DFT results

At the revPBE level, GeSiO3 (Pm-3m, no. 221) shows a heat of formation of -1.53 eV atom⁻¹.

According to LDA, hafnium germanate (HfGeO4) (Cmmm, no. 65) (remark: doubtful: it includes the strain energy of another functional's geometry) has a heat of formation of -3.00 eV atom⁻¹.

According to SevenNet-0 (machine-learned potential), In3PAs2 (Imm2, no. 44) has a heat of formation of -0.22 eV atom⁻¹.

At the RPBE level, BiPb2PS6 (C2/m, no. 12) shows a heat of formation of -0.19 eV atom⁻¹.

At the PBE+U level, WMnP2O8 (P21/m, no. 11) shows a heat of formation of -2.44 eV atom⁻¹.

At the PBEsol level, AgCu2Sn (P-6m2) shows a heat of formation of 0.17 eV atom⁻¹.

At the PBE level, ZrNb6N7 (R-3m) (remark: doubtful: it includes the strain energy of another functional's geometry) shows a heat of formation of -1.30 eV atom⁻¹.

According to PBEsol, SnCo3V3GeSi2 (Pm, no. 6) has a heat of formation of -0.32 eV atom⁻¹.